At the r2SCAN level, ZrGeSi [Cmcm] shows a shear modulus of 89 GPa and a Young's modulus of 215 GPa.

At the r2SCAN level, Sc3Ga5O12 [Ia-3d] shows a shear modulus of 86 GPa and a Young's modulus of 223 GPa.